Calculated properties

A neutral Cm-on-Cd antisite in Cm3CdO4 in R-3m (32-atom cell) was studied in PBEsol, where its total spin moment per cell equals 6.688 μB and its highest spin magnetic moment among all atomic sites equals 6.253 μB.
Within PBEsol, Li_{Te} in β-TeO3 (sublattice concentration 1/8) is found to have a total spin moment per cell of 5 μB and a highest spin magnetic moment among all atomic sites of 0.580 μB.
Within PBEsol, Cr_{Zn} in wurtzite ZnTe in P63mc (sublattice concentration 1/18) is found to have a total spin moment per cell of 4 μB and a highest spin magnetic moment among all atomic sites of 3.613 μB.
Within r²SCAN+rVV10, Te substituting for Cl in Cs2MgMnCl6 in I4/mmm (1 in 18) (remark: doubtful: the run may have ended in a false, metastable or unconverged electronic or spin state) is found to have a total spin moment per cell of 16 μB.
Ge_{Bi} (site 1 of 3) in monoclinic Bi3InSe6 in Cm (sublattice concentration 1/9) was studied in r²SCAN+D3(BJ) (remark: doubtful: the moment doesn't fit the electron count, so bands are partly filled on this k-mesh), where its total spin moment per cell equals 0.556 μB and its highest spin magnetic moment among all atomic sites equals 0.099 μB.
P_{O} (site 4 of 4) in monoclinic Zn3Ta2O8 in C2/c (sublattice concentration 1/16) was studied in r²SCAN+D3(BJ)-ATM, where its total spin moment per cell equals 1 μB and its highest spin magnetic moment among all atomic sites equals 0.432 μB.
Sc_{Sr} in cubic SrCa3O4 in Pm-3m (sublattice concentration 1/4) was studied in r2SCAN (remark: doubtful: the moment doesn't fit the electron count, so bands are partly filled on this k-mesh), where its total spin moment per cell equals 0.778 μB and its highest spin magnetic moment among all atomic sites equals 0.093 μB.
N_{O} (site 3 of 4) in rhombohedral ZnO in R3m (with 25% nitrogen) was studied in PBEsol (remark: doubtful), where its total spin moment per cell equals 0.237 μB and its highest spin magnetic moment among all atomic sites equals 0.144 μB.
Within HSE12, Co substituting for Sn in alpha-SnO in P4/nmm (1 in 16) is found to have a total spin moment per cell of 3 μB and a highest spin magnetic moment among all atomic sites of 2.654 μB.
Nb_{Hf}^0 in tetragonal AlHfNbO6 in P42nm (supercell of 36 atoms) was studied in HLE17, where its total spin moment per cell equals 0.995 μB and its highest spin magnetic moment among all atomic sites equals 0.488 μB.
Vac_{Hg}^0 in rhombohedral HgMnF6 in R-3 (supercell of 32 atoms) was studied in r2SCAN, where its total spin moment per cell equals 10 μB and its highest spin magnetic moment among all atomic sites equals 2.566 μB.
Fe_{Ca} in davemaoite (CaSiO3) in Pm-3m (sublattice concentration 1/8) was studied in TPSS, where its total spin moment per cell equals 4 μB and its highest spin magnetic moment among all atomic sites equals 3.594 μB.
Within DD-RSH-CAM, Vac_{Rb}^0 (7-fold site) in trigonal Rb3LuP2O8 in P-3m1 (supercell of 42 atoms) is found to have a total spin moment per cell of 1 μB.
Within r2SCAN, P substituting for O (next to 2 Sn) in Ruddlesden-Popper Ba2SnO4 in I4/mmm (1 in 20) is found to have a total spin moment per cell of 1 μB and a highest spin magnetic moment among all atomic sites of 0.455 μB.
Within r²SCAN+rVV10, Vac_{Cl}^0 in a sheet of CuC4N2H4Cl2 (supercell of 26 atoms) is found to have a total spin moment per cell of 1 μB and a highest spin magnetic moment among all atomic sites of 0.356 μB.
Within PBEsol, Ge_{In} in tetragonal Ce2Pd2In in P4/mbm (sublattice concentration 1/6) (remark: doubtful) is found to have a total spin moment per cell of 0.012 μB.
Te_{Cd}^0 (next to 2 Se and 2 Te) in orthorhombic Cd2Hg2SeTe3 in Amm2 (supercell of 32 atoms) was studied in PBEsol, where its total spin moment per cell equals 1.926 μB and its highest spin magnetic moment among all atomic sites equals 0.605 μB.
Within r2SCAN, Zr substituting for Y in YCu2BiO2Se2 in P4mm (1 in 4) (remark: doubtful: the moment doesn't fit the electron count, so bands are partly filled on this k-mesh) is found to have a total spin moment per cell of 0.778 μB and a highest spin magnetic moment among all atomic sites of 0.300 μB.
Within HSE06, Cd substituting for Mn in CuMnTe2 in P-4m2 (25% Cd) (remark: doubtful: the smearing may have much effect on the result) is found to have a total spin moment per cell of 11.13 μB.
Ag_{Cd} in chalcopyrite CdSnAs2 in I-42d (sublattice concentration 1/8) was studied in PBEsol (remark: doubtful), where its total spin moment per cell equals 0.417 μB and its highest spin magnetic moment among all atomic sites equals 0.041 μB.
As_{S} in rhombohedral CsAcS2 in R-3m (sublattice concentration 1/14) was studied in r2SCAN, where its total spin moment per cell equals 1 μB.
Al_{P}^0 in tetragonal Al4PAs3 in I-42m (supercell of 64 atoms) was studied in WC, where its total spin moment per cell equals 1.999 μB and its highest spin magnetic moment among all atomic sites equals 0.185 μB.
Within r2SCAN, Li_{i}^0 in monoclinic Al2Ti2GeO9 in C2/m (supercell of 56 atoms) (remark: doubtful: the cell isn't fully relaxed) is found to have a total spin moment per cell of 1 μB and a highest spin magnetic moment among all atomic sites of 0.284 μB.
Within PBEsol, Vac_{Co}^0 (8-fold site) in rhombohedral MnCo4Ga3 in R-3m (supercell of 32 atoms) (remark: doubtful) is found to have a total spin moment per cell of 17.7 μB.